Q: What does r2SCAN with HSE06 band edges give for a tungsten disilicide/silicon(001) Schottky junction, with segregated Al (remark: this method failed its lab check)?
A: The Schottky barrier to the conduction band is 0.68 eV and the Schottky barrier to the valence band is 0.44 eV.

Q: What does r2SCAN+rVV10 with HSE06 band edges give for Im-3m Nb(100) on I4/mmm Ba4As2O(001) (remark: this method failed a lab check: a barrier's change between two metals on one substrate)?
A: The Schottky barrier to the conduction band is -0.06 eV and the Schottky barrier to the valence band is 1.20 eV.

Task: estimate the r2SCAN+rVV10 result for the L12 NbRh3(111)/tetragonal SrCu2O2(100) interface (remark: this method failed a lab check: work of separation).
Answer: ideal work of separation (W_sep) 2.11 J/m²

Task: estimate the r2SCAN with HSE06 band edges result for a Pt3Fe gate on amorphous silica (remark: a learned potential made the glass; doubtful).
Answer: Schottky barrier to the valence band 4.123 eV